Simulation summary

| Crystal | Symmetry | System | Theory | Remark | Result |
|---|---|---|---|---|---|
| 4H-SiC | P63mc | Pb substitutional on C (Pb(C)), 4H, hexagonal carbon site, neutral charge state, defect density 1e20 cm⁻³ | PBEsol (partly with r2SCAN force constants) + T-matrix and Boltzmann transport | the same calculation in r2SCAN missed its lab check; from a small supercell, whose images affect the defect strongly | avg. phonon-defect scattering rate (ΔM only, f = 2 THz) 7.3 ns⁻¹; avg. phonon-defect scattering rate (ΔM only, f = 3 THz) 130 ns⁻¹; avg. phonon-defect scattering rate (ΔM only, f = 4 THz) 790 ns⁻¹; avg. phonon-defect scattering rate (ΔM only, f = 6 THz) 95 ns⁻¹; avg. phonon-defect scattering rate (ΔM only, f = 8 THz) 60 ns⁻¹; avg. phonon-defect scattering rate (ΔM only, f = 12 THz) 89 ns⁻¹ |
| dimerized Si(100) (2×1) with a monolayer of H, one on each dimer atom | - | C atom (in C9H17HfN2; bonded to 3 H and N; one of 4 alike) of the adsorbed product of the step Si-H* + HfCp(NMe2)3 → Si-Hf(C5H5)(NMe2)2* + HNMe2, at a coverage of 0.85/nm² | r2SCAN ΔSCF on r2SCAN+rVV10 geometries | not checked against measurements; the product may have lower forms | C 1s core-level shift relative to C bonded to 3 H and one N in gas-phase CpHf(NMe2)3 -0.04 eV; initial-state contribution to ΔEB(C 1s), referenced to the C site with one N and 3 H neighbors in Hf(C5H5)(NMe2)3(g) 0.98 eV; final-state (relaxation) contribution to the C 1s binding-energy shift vs C bound to 3 H and one N in gaseous CpHf(NMe2)3 -1.02 eV |
| Li4Ba3Bi4 | Immm | relaxed using the r2SCAN functional, a the shortest axis and c the longest | LAK | without dispersion, so weakly bound layers or chains may lie too far apart | specific Sharvin conductance, (001) plane 0.0181 ×10¹⁵ S/m²; specific Sharvin conductance, (100) plane 0.0573 ×10¹⁵ S/m²; specific Sharvin conductance, (010) plane 0.0935 ×10¹⁵ S/m²; specific Sharvin conductance, (110) plane 0.0739 ×10¹⁵ S/m²; specific Sharvin conductance, (101) plane 0.0557 ×10¹⁵ S/m²; specific Sharvin conductance, (011) plane 0.0864 ×10¹⁵ S/m² |
| [Au(OH)2(H2O)2]⁺(aq) = [Au(OH)3(H2O)](aq) + H⁺(aq) | - | - | DLPNO-CCSD(T)/CBS//B3LYP-D4 plus ωB97M-V/SMD solvation with no outer waters and a literature proton hydration energy | the same calculation in ωB97M-V/SMD missed its lab check; the method's mean absolute error on like measurements is 4.4 log units | pK_a at 25 °C -1.6 |
| single Mo adatom on monolayer h-BN | - | - | r2SCAN+rVV10 | - | shortest adatom–N bond length at the global-minimum site 3.08 Å; height above the topmost atom of the clean surface at the most stable adsorption site 3.03 Å; Bader charge q in the most favorable site 0.06 e; magnitude of the Hirshfeld atomic spin population N↑ − N↓ of the adatom at the minimum-energy site 5.71 μB |
| lone Al adatom on a coherently strained 2 ML Al overlayer on Ru(0001) | - | - | r2SCAN+rVV10 | not checked against measurements; the adatom is metastable, as it's lower once it enters or rearranges the surface; the added element's arrangement is assumed | hopping diffusion barrier E_hop along the lowest-barrier direction 0.097 eV |
| cubic Y2O3 | - | N substitutional on O (N(O)), ground-state structure at each charge state q | DFT (r2SCAN) | the supercell may bias an open shell's anisotropy; not checked against measurements | min. slope of formation energy vs. (001) biaxial tensile strain across orientational variants of the defect, charge 0 -32 meV/%; largest (most positive or least negative) strain derivative of the formation energy among defect orientations, (001) biaxial tension, q = 0 -16 meV/%; strain derivative of the defect formation energy for uniaxial stress along [110] (tensile strain positive), charge state 0, minimum over defect orientations -30 meV/%; maximum ∂E_form/∂ε over orientations, uniaxial tension along [110] with lateral relaxation, charge state 0 5 meV/% |
| transition state of the gas-phase oxidative addition Ir(EtCp) + CH3OH → IrH(CH3O)(EtCp) | - | on the singlet potential energy surface | ωB97X-D3(BJ) | - | O···H separation in the bond undergoing cleavage 1.17 Å; Mayer bond order of the breaking O–H bond 0.50; bond-forming Ir···O distance 2.07 Å; Ir–O Mayer bond order (forming bond) 0.44; bond-forming Ir···H distance 1.75 Å; Ir–H Mayer bond order (forming bond) 0.51 |
| wurtzite GaN | - | Mg substitutional on Ga (Mg(Ga)), charge state -1, free-carrier scattering neglected, directionally averaged | HSE06 (partly with r2SCAN force constants) + T-matrix and Boltzmann transport | the same calculation in r2SCAN missed its lab check on dopants that give free carriers; the defect's scattering is probably a little low | lattice thermal conductivity κL (300 K, 1e17 defects/cm³) 238 W m⁻¹ K⁻¹; κL at 300 K with 1 × 10¹⁸ defects/cm³ 237 W m⁻¹ K⁻¹; 300 K lattice thermal conductivity at a defect density of 1E19 cm-3 225 W m⁻¹ K⁻¹; κph (T = 300 K, N_def = 1 × 10²⁰ cm⁻³) 169 W m⁻¹ K⁻¹; lattice thermal conductivity (LTC) with 1 × 10^21 defects/cm^3 at T = 300 K 78.2 W m⁻¹ K⁻¹ |
| tungstenite (WS2) | P63/mmc | N substitutional on S (N(S)), 2H polytype, at the measured lattice, charge -1, atom: W with 1 N at 2.03 Å and 5 S at 2.41 to 2.42 Å, 2.0 Å from the defect | DFT (r2SCAN) | - | ground-state Bader charge of W 1.52 e; change in W Bader charge relative to the perfect crystal 0.14 e |
| α-quartz SiO2 | - | C substitutional on O (C(O)), charge +2, atom: C with 1 O at 1.28 Å and 2 Si at 1.93 to 1.95 Å, part of the defect | DFT (r2SCAN) | - | ground-state Bader charge of C -0.18 e |
| O vacancy holding one H in amorphous In-Ga oxide (In:Ga = 2:1) | - | avg. over sites | DFT (r2SCAN) | a learned potential made the glass; not checked against measurements; in r2SCAN it would probably ionise first at some sites | lowest single-jump barrier, M–H → M′–H, charge +1 1.72 eV; lowest Eb, metal-bound H → OH, single hop, charge +1 1.23 eV |
| a-Zr2Al2O7 | - | reaction Al-O + H2O → Al-OH + H-O of one molecule with one Al-O bond, at one 1.82 Å bond picked as typical, with the attacked Al bonded to 5 O, and the leaving O to 1 Al and 2 Zr at angles of 108° and 136° to the bond, at the transition state | r2SCAN+rVV10 | a learned potential made the glass; other bonds change too; the attacked bond doesn't fully break; a higher saddle may lie on the way | Bader charge on the attacked Al atom 2.50 e; Bader charge of the leaving oxygen -1.42 e; net Bader charge on the reacting molecule's O -1.42 e; partial charge (Bader) on the transferred H 0.62 e |
| self-diffusion of Rh along the fcc Rh Σ9[1-10](114) STGB | - | - | DFT-PBEsol | the same calculation in r2SCAN missed its lab check | Ea along [1-10], with any defect formation energy included 2.48 eV; Ea along [22-1], with any defect formation energy included 2.93 eV; activation energy difference relative to bulk diffusion, along the easiest direction -1.59 eV |
| bare (100) face of TiN | - | reaction RuO4 → RuO3* + O* at a full inhibitor layer of isopropanol (bound by iPrOH → C3H7O* + ½ H2; 5.0 per nm²), less one molecule per cell,, cell footprint 1.78 nm², gas pressure set to 10 Pa | transition-state theory on rev-vdW-DF2//r2SCAN+rVV10 | not checked against measurements; from a constrained structure, not a true saddle; other bonds change too; with estimated vibrations | log10 kr (reverse reaction, kr in s⁻¹) at 250 °C 10.0 |
| aqueous equilibrium [La(H2O)9]³⁺ ⇌ [La(OH)(H2O)7]²⁺ + H2O + H⁺ | - | - | r2SCAN-D4/SMD//B3LYP-D4 with no outer waters and a literature proton hydration energy | the same calculation in ωB97M-V/SMD missed its lab check; the method's mean absolute error on like measurements is 4.0 log units | pK_a at 25 °C 11.4 |
| free-standing (001) slab of polar orthorhombic (Pca21) ZrO2 with 12 cation layers | - | polar along c, each face carrying 2 H2O per 27 Å² cell, with 1 H⁺ fewer on the positive face and 1 more on the negative face | one-shot HSE06 on r2SCAN+rVV10 orbitals and geometries | not checked against measurements; rough, as the bare film leaves this phase | change in total energy per cell when the adsorbate-free film takes up H2O (negative if stabilizing) -5.087 eV |
| neutral V atom interacting with a neutral Ge atom in vacuum | - | energetically most favorable electronic state identified | scalar-relativistic r2SCAN | - | HOMO level at 2 Å separation -4.47 eV; HOMO level at 2.2 Å separation -4.41 eV |
| amorphous InGaZnO4 | - | Zn atom (bonded to 5 O; 2.56 Å from the defect) at interstitial H (charge +1; as a hydroxyl; nearest metals Zn at 2.3 Å, In at 2.5 Å, Zn at 2.6 Å, Ga at 2.6 Å and Zn at 2.8 Å) | DFT (r2SCAN) | not checked against measurements; a learned potential made the glass; without the cell's charged background, about 0.2 eV higher per unit of positive charge; with the core hole its sign may differ | initial-state ΔBE(Zn 1s) vs. the Zn mean in the defect-free film 0.27 eV; initial-state Zn 1s core-level binding energy shift relative to the same atom in the defect-free structure 0.11 eV |
| an SnS-type monolayer of SnTe | - | at +4% strain along the armchair axis with the other axis held, relaxed from a polar start | DFT (LDA) | not checked against measurements | 2D membrane stress in the armchair (AC) direction (+ tensile, − compressive) 1.33 N/m; stress along the zig-zag direction (2D, positive for tension) 0.84 N/m |
| wet-etch step in which H2SO4 in water breaks the Si-O bond of the SiO2 cluster model SiF3-OSiH3 | - | associative mechanism, 3 additional explicit waters, preformed etchant complex at 1 mol/L | ωB97M-V/C-PCM//B3LYP-D4 | this method missed its lab check | relative Gibbs energy of the pre-reactive complex (25 °C, separated reactants as zero) 34.6 kJ/mol; free-energy difference at 25 °C (first intermediate, an adduct, minus separated reactants) 54.4 kJ/mol; ΔG(IM2) relative to isolated reactants (adduct, T = 25 °C) 64.5 kJ/mol; relative Gibbs energy of TS3 (Si-O scission, 25 °C, separated reactants = 0) 67.0 kJ/mol; ΔG of the product complex vs. separated reactants (25 °C) 59.2 kJ/mol |
| a free-standing (100) film of 6 cation layers cut from antipolar orthorhombic (Pbca) Hf0.5Zr0.5O2 | - | indexed on a 10.0 × 5.2 × 5.1 Å cell, Hf and Zr in alternate planes, with 2 × (O replaced by NH) on each face per 27 Å² cell | r2SCAN+rVV10 | not checked against measurements | effective coordination number (ECN) in cation layer 1 from the surface, top and bottom averaged 5.6; effective coordination number (ECN) in cation layer 2 from the surface, top and bottom averaged 6.7; effective coordination number (ECN) in cation layer 3 from the surface, top and bottom averaged 6.9 |
| alpha-quartz GeO2 | P3121 | Cl migration by the vacancy mechanism, path: the lowest for long-range travel along one line, on O's site, paired with a vacancy of O, charge +1 | DFT (r2SCAN) | a rival form or path lies close; not checked against measurements | energy barrier to migration with the cell volume changed hydrostatically by -1.5% 3.540 eV; energy barrier to migration with the cell volume changed hydrostatically by +1.5% 3.545 eV; hopping barrier for (001) biaxial strain of -2% 3.573 eV; hopping barrier for (001) biaxial strain of +2% 3.504 eV; lowest migration barrier over all orientations with uniaxial stress along [100] giving -1% strain 3.556 eV; lowest migration barrier over all orientations with uniaxial stress along [100] giving +1% strain 3.559 eV |
| ruthenium on the Al sublattice at the Σ3 (112)[1-10] symmetric tilt grain boundary in RuAl with the CsCl structure | - | 2.29 solutes per nm² of boundary | DFT (r2SCAN) | - | nearest-neighbor Ru-Ru distance (shortest) 2.52 Å; minimum Ru-Al internuclear distance 2.99 Å; Ru solute Bader net charge -0.05 e; solute-induced expansion normal to the boundary (relative to the clean boundary) 0.05 Å |
| gas-phase reaction Ru(PhEt)(tBu-dad) → Ru(PhEt) + tBu-dad | - | PhEt: ethylbenzene, tBu-dad: 1,4-di-tert-butyl-1,4-diazabutadiene | a collision-limit estimate on ωB97M(2)//PBE0-D3(BJ) | not checked against measurements; the functionals disagree widely | maximum possible log10 k∞ at 200 °C, k∞ in s⁻¹ -20.7; maximum possible log10 k∞ at 300 °C, k∞ in s⁻¹ -13.3; maximum possible log10 k∞ at 400 °C, k∞ in s⁻¹ -8.1 |
| Mo3Al | Pm-3n | (210) surface, outer planes as cut: Mo/Al/Mo/AlMo4 at depths of 0.0/0.6/1.1/1.7 Å | optB88-vdW//rev-vdW-DF2 | not checked against measurements | surface energy γ (at mid-range chemical potentials) 2.87 J m⁻² |
| the aqueous cleavage of the Si-O bond of Si(CH2SiH3)(OH)2-OSiH3 (a cluster model of a low-k film or a silane's monolayer) by acid hydrolysis with H3O⁺ | - | 3 further explicit waters, etchant at 1 mol/L, associative path | ωB97M-V/C-PCM//B3LYP-D4 | this method missed its lab check; probably too high, as the hydronium must stay beside the bond | relative Gibbs energy of the pre-reactive complex (25 °C, separated reactants as zero) 32.4 kJ/mol; free energy of TS1 (Si–O formation with H transfer) relative to the isolated reactants at 25 °C 99.6 kJ/mol; ΔG(INT) vs. separated reactants (adduct, 25 °C) 80.1 kJ/mol; Gibbs energy of the Si–O cleavage/H-transfer transition state TS2 at 25 °C relative to the reactants at infinite separation 90.6 kJ/mol; ΔG of the product complex vs. separated reactants (25 °C) 54.3 kJ/mol |
| β-Si3N4 | - | Ag substitutional on Si (Ag(Si)), spin magnetic moments of 4 and 3 μB in charge states +1 and 0, respectively | HISS | the spin is unsure; a real capture probably passes through an excited state; such barriers missed their lab check, and real ones can be far lower | classical hole capture barrier at charge 0 from the configuration coordinate diagram 0.00 eV; Marcus barrier for hole capture in charge state 0 0.00 eV |
| SiGe (F-43m) with Pb on 6.25% of the Ge sites (1.5×10²¹ cm⁻³) | - | ordered alloy, periodic array of neutral dopants, at the undoped r2SCAN lattice, no spin-orbit coupling | HSE06 on r2SCAN geometries | not checked against measurements | M_rms·V_cell for dopant scattering of electrons (q = 1.13 Å⁻¹, states 0.07 eV from Ec) 51 eV Å³ |
| rutile SnO2 | - | O vacancy (V(O)), net charge 0 e | DFT (r2SCAN) | such values missed their lab check | initial-state shift in O 1s core-electron binding energy (ΔCEBE) from its perfect-crystal value, for a single atom 2.6 Å from the defect center 0.03 eV; average initial-state O 1s core-level shift (CLS, binding-energy scale) from pristine bulk for 4 atoms in the shell 2.9 Å from the defect center, lower in value of the shell's 2 environments 0.06 eV; oxygen 1s initial-state chemical shift in binding energy, referenced to the perfect lattice and averaged over the 4 atoms in the higher-valued of 2 distinct sets lying 2.9 Å from the centre of the defect 0.17 eV; initial-state O 1s BE shift vs. the perfect crystal (avg. of 2 atoms, 3.2 Å from defect center) -0.02 eV; initial-state O 1s BE shift vs. the perfect crystal (avg. of 2 atoms, 3.5 Å from defect center) 0.00 eV |
| AlN (wurtzite), Mg content 4.17% and Ta content 2.08% of cation sites | - | σ = 0, monodomain, single SQS configuration, Al45Mg2TaN48 | hybrid DFT (HSE06) | not checked against measurements | piezoelectric stress constant e33 1.64 C/m2; piezoelectric stress constant e31 -0.61 C/m2; piezoelectric stress constant e15 -0.31 C/m2; piezoelectric stress constant e31,f of a clamped thin film -1.13 C/m2 |
| OsAl | Pm-3m | chlorine trapped by the aluminum vacancy, 4 Al and 3 Os neighbouring Cl, after migration of one Os from its own sublattice to that of Al | DFT (r2SCAN) | - | Bader charge on Cl -0.87 e; V_Bader(Cl) 16.1 Å³ |